| crystal | symmetry | functional | result |
|---|---|---|---|
| Ca2PdCu3Sn4 | P-4m2 | r2SCAN meta-GGA | resistivity × MFP, worst axis 22.4 ×10⁻¹⁶ Ω m² |
| In2S3 | #109 | r2SCAN+rVV10 | indium 5s occupation number per atom 0.9; DOS-weighted average of E − E_VBM over occupied In 5s states -5.72 eV; indium 5p occupation number per atom 1.5; sulfur 3p occupation number per atom 4.6; DOS-weighted average of E − E_VBM over occupied S 3p states -1.85 eV |
| Rh4Sn5 | #69 | r2SCAN meta-GGA | L* 80; a* 0.00; CIELAB b* 6; C*ab 6 |
| ScPt9In2 | P4/mmm | r2SCAN meta-GGA | indium 5p occupation number per atom 2.1; EF-referenced center of mass of the occupied In 5p partial DOS -4.72 eV |
| C4HN7O3 | P21/c | r2SCAN+rVV10 | CBM effective mass 6.50 m0 |
| antiperovskite MgCo3C | - | r2SCAN meta-GGA | cobalt 3d occupation number per atom 7.8; EF-referenced center of mass of the occupied Co 3d partial DOS -2.14 eV; carbon 2p occupation number per atom 3.6; EF-referenced center of mass of the occupied C 2p partial DOS -5.76 eV |
| MgTiPd2Ga2 | #164 | r2SCAN meta-GGA | reflectivity (450 nm) 46 %; reflectivity (550 nm) 51 %; reflectivity (633 nm) 55 %; reflectivity (650 nm) 54 % |
| K7CaGd2B15O30 | #155 | r2SCAN meta-GGA | boron 2p occupation number per atom 1.1; DOS-weighted average of E − E_VBM over occupied B 2p states -4.66 eV; oxygen 2p occupation number per atom 5.0; DOS-weighted average of E − E_VBM over occupied O 2p states -2.62 eV |